First-principles data

Compound; Symmetry; Case; Theory; Result
LaRuIrP2 (100) surface; P4/nmm; film 4.2 angstroms in thickness; HSE06 hybrid DFT; WF 3.63 eV
Zr3Mn3Ir3SiGe2; Imm2; -; HSE06 hybrid DFT; theoretical E_gap 1.57 eV